DFT results

Formula  Symmetry  Case  Method  Remark  Result
rutile germanium(IV) oxide  -  -2% [110] uniaxial strain  rigid-ion Morse (force field)  -  E$_{strained}$ − E$_{unstrained}$ 5.502 meV per atom; axial stress under uniaxial loading (tensile positive) -9.597 GPa
TlCaSbBr$_5$Cl  P1, #1  -  DFT-LDA  doubtful: it includes the strain energy of another functional's geometry  formation enthalpy -1.4 eV atom⁻¹
Ta$_2$BaSe$_6$  P$\bar{3}$1m, #162  -  SevenNet-l3i5 (machine-learned potential)  -  C44 8.62 GPa; Poisson's ratio (Hill) 0.386; aggregate compressional wave velocity V$_P$ 2.728 km/s; transverse elastic wave velocity in the polycrystal 1.175 km/s; elastic-constant Debye temperature T$_D$ 126.9 K
Co$_4$HfSc  F$\bar{4}$3m, #216  -  DFT (PBEsol)  -  N(E) within ~0.2 eV of E$_F$ 1.106 states/eV per atom; arithmetic mean of the Voigt and Reuss shear moduli 92.83 GPa; modulus of elasticity (Hill average) 241.3 GPa; C11 295.5 GPa; C12 153.2 GPa; C44 110.9 GPa